Simulation summary

HSEsol predicts that a N_O center in a sheet of Sr2ZnO2I2 (substitution level 1/8) has a VBM depth below vacuum of 6.03 eV. r²SCAN gives a (001) slab of lutetium orthovanadate (LuVO4) (#13) (film 5.1 angstroms in thickness) a VBM depth below vacuum of 7.82 eV. HSEsol predicts that the MgHg2Se3(010) surface (#44) (film 12.9 angstroms in thickness) has a VBM depth below vacuum of 6.29 eV. TASK predicts that a sheet of LiTlCl4 (C2/m) (2 layers) has a VBM depth below vacuum of 8.67 eV. DFT-LDA gives a (110) film of La3CuO6 (about 10 Å thick (on the ordered crystal's own axes)) a VBM depth below vacuum of 5.49 eV. r²SCAN predicts that the (10-10) surface of SrCa2O3 (P-3m1) (6.0 Å film) has a VBM depth below vacuum of 2.00 eV. GGA-PBEsol gives the RaAg2SnS4(010) surface (#23) (film 3.6 angstroms in thickness) a VBM depth below vacuum of 5.77 eV. MVS gives the Cs2ThI6(111) surface (#225) (film 13.7 angstroms in thickness) a VBM depth below vacuum of 6.50 eV.